Simulation summary

formula & space group & case & theory & remark & result \\
\hline
In1 Nb1 O6 Pb2 & Amm2, no. 38 & biaxially strained by +2% in the (100) plane & PBE & - & hole conductivity effective mass (directional harmonic mean) 0.801 m0; E$_{strain}$ 2.890 meV/atom; mean in-plane stress (negative in compression) 1.629 GPa \\
Ga2 In2 O8 Si1 & C2/m, no. 12 & - & PBE & - & hole conductivity effective mass (directional harmonic mean) 3.972 m0 \\
Al1 In2 N5 Sc2 & C2/m, no. 12 & - & r2SCAN & - & hole conductivity effective mass (directional harmonic mean) 0.723 m0 \\
GeSi6C7 & R3m & - & GFN1-xTB (tight binding) & - & hole conductivity effective mass (directional harmonic mean) 1.032 m0 \\
O6 Pb2 Sn1 Zr1 & P4mm, no. 99 & - & PBE & - & hole conductivity effective mass (directional harmonic mean) 0.726 m0 \\
C4 Hf1 Si3 & P3m1, no. 156 & pressure: 15 GPa & GFN1-xTB (tight binding) & doubtful & hole conductivity effective mass (directional harmonic mean) 3.603 m0 \\
S4 Se4 Ti1 Zr3 & P3m1, no. 156 & - & GLLB-SC & - & hole conductivity effective mass (directional harmonic mean) 0.349 m0 \\
Al4 P1 Sb3 & P-43m, no. 215 & ε_[111] = +2%, uniaxial & PBEsol & - & hole conductivity effective mass (directional harmonic mean) 0.193 m0; E$_{strain}$ 3.263 meV/atom; σ (uniaxial, tension positive) 1.982 GPa \\